First-principles data

Compound, System, Method, Remark, Result
"InGaZnO₄ (amorphous, low density, 5.53 g/cm³)", "O atom (bonded to 1 In and 2 Ga; to 2 In and 2 Ga without the defect; 2.28 Å from the defect) at interstitial H (charge -1; as H on metal; nearest metals Ga at 1.6 Å, In at 2.5 Å, In at 2.5 Å, Zn at 2.6 Å and Ga at 2.6 Å)", HSE06 on r2SCAN geometries, "such values missed their lab check; a learned potential made the glass; usually not the lowest form at this charge; the sign means little, as η is near 1", C_Q(¹⁷O) -3.16 MHz
non-crystalline Ga₂O₃, "O atom (bonded to 2 Ga; to 3 Ga without the defect; 2.11 Å from the defect) at an O vacancy (charge +2; the missing O was bonded to 3 Ga; nearest metals Ga at 1.9 Å, Ga at 2.0 Å, Ga at 2.1 Å, Ga at 2.7 Å and Ga at 2.9 Å)", HSE06 on r2SCAN geometries, such values missed their lab check; a learned potential made the glass, C_Q(¹⁷O) 5.19 MHz
amorphous In-Ga-Zn-O (In:Ga:Zn = 1:1:4), "O atom (bonded to 1 In and 3 Zn; 3.11 Å from the defect) at an O vacancy holding one H (charge -1; as H on metal; the missing O was bonded to 4 Zn; nearest metals Zn at 1.9 Å, Zn at 2.1 Å, Zn at 2.1 Å, Zn at 2.8 Å and Zn at 3.0 Å)", HSE06 on r2SCAN geometries, "such values missed their lab check; a learned potential made the glass; it may ionize in a larger cell; metals trap two of the electrons, and in HSE06 such forms are almost never as stable as charge +1; the sign means little, as η is near 1", C_Q(¹⁷O) 1.95 MHz
amorphous In-Ga-Zn oxide (In:Ga:Zn = 10:1:1), "O atom (bonded to 4 In at 2.07 to 2.41 Å), defect-free, quenched sample 3", HSE06 on r2SCAN geometries, such values missed their lab check; a learned potential made the glass, C_Q(¹⁷O) 3.88 MHz
amorphous In-Ga-Zn-O (In:Ga:Zn = 4:2:3), "O atom (bonded to 3 In; 3.65 Å from the defect) at an O vacancy (charge +2; the missing O was bonded to 1 In, 1 Ga and 1 Zn; nearest metals Zn at 2.1 Å, Ga at 2.4 Å, In at 2.5 Å, In at 3.0 Å and Zn at 3.0 Å)", DFT (r2SCAN), such values missed their lab check; a learned potential made the glass, C_Q(¹⁷O) 4.22 MHz; quadrupolar asymmetry 0.20
amorphous In-Ga-Zn-O (In:Ga:Zn = 2:1:1), "O atom (bonded to 3 In and 1 Ga; 2.94 Å from the defect) at an O vacancy (charge 0; the missing O was bonded to 2 In and 1 Ga; nearest metals In at 1.6 Å, In at 1.8 Å, In at 2.7 Å, Ga at 2.8 Å and Ga at 3.4 Å)", HSE06 on r2SCAN geometries, such values missed their lab check; a learned potential made the glass, C_Q(¹⁷O) 4.16 MHz
amorphous In-Ga-Zn oxide (In:Ga:Zn = 1:1:2), "O atom (bonded to 2 In and 2 Zn at 1.94 to 2.29 Å), defect-free, quenched sample 2", HSE06 on r2SCAN geometries, such values missed their lab check; a learned potential made the glass, C_Q(¹⁷O) 2.01 MHz
amorphous In-Ga-Zn-O (In:Ga:Zn = 1:2:1), "O atom (bonded to 1 In and 2 Ga at 1.90 to 2.17 Å), undefected host, quenched structure no. 1", HSE06 on r2SCAN geometries, such values missed their lab check; a learned potential made the glass, C_Q(¹⁷O) 5.23 MHz